With CCSD(T)//ωB97X-D3(BJ), we obtain for electron-impact polar dissociation of Si(NH₂) gas to NH₂⁻ + Si⁺ (remark: not checked against measurements) a 0 K thermochemical threshold energy of 11.73 eV.

With r2SCAN-D4//ωB97X-D3(BJ), we obtain for the reaction Pb(OH)₃(g) + e⁻ → Pb(OH)₂⁺(g) + OH⁻(g) + e⁻ (remark: not checked against measurements) a 0 K thermochemical threshold energy of 8.74 eV.

Calculations on ion-pair production in the gas phase (e + SnBr₂I → SnBr₂⁺ + I⁻ + e) with r2SCAN-D4//ωB97X-D3(BJ) (remark: not checked against measurements) yield a 0 K thermochemical threshold energy of 7.39 eV.

With CCSD(T)//ωB97X-D3(BJ), we obtain for the gas-phase dissociative electron attachment e⁻ + GaEtCl → GaCl⁻ + C2H5 (remark: not checked against measurements) a 0 K thermochemical threshold energy of 0.48 eV.